First-principles data

Within r2SCAN meta-GGA, an orthorhombic VO2(010) slab (space group Cmcm) (film 10.4 angstroms in thickness) is found to have a γ_surf of 2.4 J/m².